First-principles data

Q: What does G0W0@r2SCAN give for wurtzite magnesium selenide?
A: The calculated excess of the least direct gap over the band gap by G0W0, before the exciton is 0.00 eV.

Task: estimate the r2SCAN meta-GGA result for FeMn7 (Fm-3m).
Answer: largest atomic moment 3.84 μB, magnetisation 1.19 T, size of the spin polarisation at Fermi level 84 % and lead of parallel spins over the best other order -178 meV per magnetic atom